DFT results

## tetragonal AuGaS2 (space group I-42d)
r²SCAN results
conduction-band effective mass: 0.08 m_e

## tetragonal ordered AlP0.25As0.75 (space group P-4m2)
mTASK results
conduction-band effective mass: 0.30 m_e

## CsKPtH2 (space group R3m)
TM results
conduction-band effective mass: 0.71 m_e

## rhombohedral KMg2BO3Br2 (space group R32)
r2SCAN+D3(BJ) results
conduction-band effective mass: 0.45 m_e

## K2ThSb2 (space group P-3m1)
HSE results
remark: doubtful
conduction-band effective mass: 0.56 m_e

## orthorhombic BaSr2CaO4 (space group Cmmm)
r²SCAN results
conduction-band effective mass: 0.54 m_e

## rhombohedral Sr2GeI6 (space group R-3m)
DFT-LDA results
conduction-band effective mass: 0.34 m_e

## BaHCl2 (space group P2/m)
GGA-PBEsol results
conduction-band effective mass: 0.64 m_e

## Li2Mg2SbP (space group P4mm)
GGA-PBEsol results
conduction-band effective mass: 0.40 m_e

## Na2LiRhCl6 (space group R3)
optB88-vdW results
remark: doubtful
conduction-band effective mass: 3.90 m_e

## monoclinic ordered GeS0.4Te0.6 (space group Cm)
HSE results
conduction-band effective mass: 0.20 m_e

## Ag3CuCl4 (space group I-42m)
GFN1-xTB (tight binding) results
conduction-band effective mass: 0.81 m_e

## Cs3Au2Cl2Br3 (space group I4/mmm)
GGA-PBEsol results
conduction-band effective mass: 0.31 m_e

## tetragonal Ta2Nb2Co4SiGe3 (space group I-42m)
WC results
conduction-band effective mass: 0.26 m_e

## NaGaS2 (space group P-3m1)
r²SCAN results
conduction-band effective mass: 0.46 m_e

## monoclinic Cs2TeBr4I2 (space group C2/m)
GGA-PBEsol results
remark: doubtful: it relaxed to a cell whose proportions differ from the given one's by over 8%
conduction-band effective mass: 0.32 m_e